According to PBEsol, Ga3InN6Sc2 (P-3m1) has a hole mass (harmonic mean over directions) of 0.719 m_e, a shear modulus (Hill average) of 105.2 GPa, a Young's modulus (Hill average) of 270.8 GPa, an elastic constant C11 of 400.4 GPa and an elastic constant C12 of 140.8 GPa.
According to PBEsol, AlGaO6W (P-31c) has a hole mass (harmonic mean over directions) of 1.280 m_e, a shear modulus (Hill average) of 99.92 GPa, a Young's modulus (Hill average) of 257.3 GPa, an elastic constant C11 of 387.9 GPa and an elastic constant C12 of 152.8 GPa.
According to r²SCAN+rVV10, Br4Cu2I2Te (P-1) (remark: doubtful) has a hole mass (harmonic mean over directions) of 1.068 m_e.
At the r2SCAN level, F4In2KTl (Pm) shows a hole mass (harmonic mean over directions) of 0.328 m_e and a highest zone-centre vibration of the computed cell of 289.6 cm⁻¹.
According to PBEsol, Pb3ZnSe4 (I-42m) has a hole mass (harmonic mean over directions) of 0.506 m_e.
At the r2SCAN level, BiLaO2Se (P2_1/m) (remark: doubtful) shows a hole mass (harmonic mean over directions) of 1.009 m_e.
According to PBEsol, Al2Ba3O9W (P-3m1) (remark: doubtful) has a hole mass (harmonic mean over directions) of 1.284 m_e.
According to mTASK, SiSbSe3 (R-3) has a hole mass (harmonic mean over directions) of 0.437 m_e.